According to HSE06, a neutral Ga-site vacancy (VGa) (5-fold site) in tetragonal Ga2Au2Ba (P4/nmm) (simulation box of 40 atoms) has a density of states within about 0.4 eV of the Fermi level of 0.435 states/eV per atom. According to SG4, Ga on the Al site (GaAl) in tetragonal Al2MgSe4 (P-42m) (on 1 of 8 sublattice sites) has a substitution energy of 0.59 eV. According to vdW-DF2, ZnVF5 (C2/c) has a largest spin moment on one atom of 1.822 μB. At the r2SCAN+D3(BJ) level, a sheet of monoclinic SnZrSe4 (P2/m) (2-layer) shows a cleavage energy of 0.33 J/m².